DFT (LDA) predicts that ZnSnO2 [Imma] (remark: doubtful: it includes the strain energy of another functional's geometry) has an E_form of -1.4 eV atom⁻¹.
DFT (LDA) predicts that HgIn₄Se₃ [P2/c] (remark: doubtful: it includes the strain energy of another functional's geometry) has an E_form of -0.4 eV atom⁻¹.
OFR2 gives L12 SnNi₃ [Pm-3m] a mean Fermi velocity ⟨vF⟩ of 1.477 10⁵ m/s.
PET-MAD-S 1.6 (machine-learned potential) gives Al₃S₄ [Cmmm] a bulk modulus K of 74 GPa.
r2SCAN+D3(BJ) gives ZrTeFI [R3m] (on the lattice of ZrTeHI) an elastic constant C13 of 22.22 GPa, an elastic constant C33 of 61.05 GPa, an elastic constant C44 of 10.48 GPa and a ν (Hill average) of 0.326.
r2SCAN+D3(BJ) predicts that Ga8Se5S3 [P3m1] (+1% biaxial strain in the (0001) plane) has an elastic strain energy of 1.760 meV atom⁻¹.
DFT-r2SCAN gives TaGaSrO₅ [C2/c] (uniaxial strain ∥ [010]: +0.75%) a directional harmonic mean hole mass ⟨1/mh*⟩⁻¹ of 2.536 m_e, an elastic strain energy of 0.460 meV atom⁻¹ and a tension-positive uniaxial stress of 1.557 GPa.
DFT-r2SCAN gives Hf₂AgCuK₂S₆ [Amm2] an atomic volume of 22 Å³ per atom.
vdW-DF gives NaLiZnO2 [P3m1] an atomic volume of 12 Å³ per atom.
DFT-PBEsol predicts that CdPt₂Sc [P4/mmm] has an E_form of -0.8 eV atom⁻¹.
HISS predicts that Ba2Al3GaO8 [P3] has a calculated band gap of 6.3 eV.
DFT-PBEsol predicts that Ni₉Fe₂Ge [P4/mmm] has a S-wave velocity of the polycrystalline material of 3.302 km s⁻¹ and a ΘD (elastic) of 497.9 K.
r2SCAN+rVV10 predicts that Sn₃NbS₂Se₆ [P2/m] (uniaxial strain ∥ [001]: -0.5%) has a distance from sulfur to the furthest atom in its first coordination sphere of 2.611 Å and a strain averaged over the two transverse directions of 0.154 %.
r2SCAN+D3(BJ) predicts that 3R-NbS2 [R3m] (+3% uniaxial strain along [11-20], other dimensions held) has a mean Fermi velocity ⟨vF⟩ of 2.087 10⁵ m/s, an elastic strain energy of 9.391 meV atom⁻¹ and a tension-positive uniaxial stress of 5.121 GPa.
rMS-RPBEl predicts that In₂Ir₂Ca [P2₁/m] has a density of states within about 0.2 eV of the Fermi energy of 0.517 states/eV per atom and an energy difference ΔE with respect to the Fmmm phase of 55.90 meV atom⁻¹.
DFT-HSE06 predicts that ZnCu₂Pd₆ [Fmmm] has an atomic volume of 14 Å³ per atom.